r²SCAN+rVV10 run on C4FeK2O4 in #70, neutral carbon self-interstitial, 44-atom supercell, elemental reference states finished: formation energy = 2.70 eV
HSE06 run on yttrium orthotantalate (YTaO4) in #31, (110) surface, 9.7 Å thick film (remark: doubtful: the cells may differ in a second way, such as a distortion that only some of them made, so their differences needn't come from the stated change) finished: E_vac − E_VBM = 6.67 eV
r²SCAN+SOC run on IrNb3Pt2 in #123 (remark: doubtful: it includes the strain energy of another functional's geometry) finished: formation energy = -0.68 eV atom⁻¹
PBEsol run on Ta3Mo3C4 in P4mm, neutral Ta vacancy (site 1 of 3), 40-atom cell, from the pure elements finished: formation energy = 5.03 eV
mBEEF run on Ba7In3O2 in #10, lanthanum-on-barium substitution (site 3 of 4), site fraction 1/14 finished: DOS near EF (about ±0.4 eV) = 0.489 states/eV per atom
r²SCAN+SOC run on C2Y3(11-20) surface in #166, 9.0 Å thick film finished: DOS near EF (about ±0.2 eV) = 0.339 states/eV per atom
r2SCAN run on NaCl-type gallium(II) telluride, antimony-on-gallium substitution, site fraction 1/16 finished: a = 5.899 Å, average distance from the dopant site to its 6 nearest neighbors = 3.029 Å, change in average atomic volume = 1.758 %
r2SCAN run on CrZn4, (110)-oriented slab, slab thickness ca. 13 Å, Miller indices {210} in the underlying cubic lattice, Ag substitution at the outermost Zn positions finished: DOS near EF (about ±0.2 eV) = 0.299 states/eV per atom, spin polarization ratio near the Fermi energy = -7.98 %
r²SCAN+rVV10 run on Co7Ge6Hf4 in #229, iron-on-germanium substitution, site fraction 1/12 finished: DOS near EF (about ±0.4 eV) = 0.531 states/eV per atom, spin polarization ratio near the Fermi energy = 8.35 %, total spin magnetic moment of the cell = 15.34 μ_B, largest on-site spin moment = 3.090 μ_B
r²SCAN+D4 run on NaAg2Cl3 in I4/mmm, (100) surface, 3.9 Å film finished: surface energy per unit area = 0.41 J/m^2
HSE06 run on F6Fr2InNa(110) surface in #225, 12.7 Å thick film finished: mean NN distance = 2.302 Å, height difference between the highest and lowest nuclei in the film = 12.22 Å, shortest interatomic distance = 2.030 Å
r2SCAN run on Na2ZnPH in P21/m, (100) surface, 6.0 Å film finished: E_vac − E_VBM = 2.23 eV